DFT results

According to r2SCAN meta-GGA, LiPt2Al4 [P4/mmm] has a majority-minus-minority spin polarisation of the current of 0.00 %, a smallest unscreened plasma frequency for any polarisation direction of 6.79 eV, a max. eigenvalue of the ω_p tensor of 7.45 eV, a ρλ product of 10.0 10⁻¹⁶ Ω m², a best-axis ρλ product of 9.4 10⁻¹⁶ Ω m² and a ρ × λ (worst-case axis) of 11.5 10⁻¹⁶ Ω m². According to r2SCAN meta-GGA, Ir2Si [Fm-3m] has a majority-minus-minority spin polarisation of the current of 0.00 %, a smallest unscreened plasma frequency for any polarisation direction of 9.12 eV, a max. eigenvalue of the ω_p tensor of 9.12 eV, a ρλ product of 5.2 10⁻¹⁶ Ω m², a best-axis ρλ product of 5.2 10⁻¹⁶ Ω m² and a ρ × λ (worst-case axis) of 5.2 10⁻¹⁶ Ω m². According to r2SCAN+rVV10, HgIn [R-3m] has a majority-minus-minority spin polarisation of the current of 0.00 %, an rms group velocity of electrons at the Fermi energy of 14.29 10⁵ m/s, a smallest unscreened plasma frequency for any polarisation direction of 9.13 eV, a ρλ product of 8.4 10⁻¹⁶ Ω m², a best-axis ρλ product of 7.8 10⁻¹⁶ Ω m² and a ρ × λ (worst-case axis) of 8.7 10⁻¹⁶ Ω m². According to r2SCAN meta-GGA, V2ZnC [P63/mmc] has a majority-minus-minority spin polarisation of the current of 0.00 %, a smallest unscreened plasma frequency for any polarisation direction of 2.16 eV, a max. eigenvalue of the ω_p tensor of 2.24 eV, a ρλ product of 25.2 10⁻¹⁶ Ω m², a best-axis ρλ product of 24.0 10⁻¹⁶ Ω m² and a ρ × λ (worst-case axis) of 28.2 10⁻¹⁶ Ω m².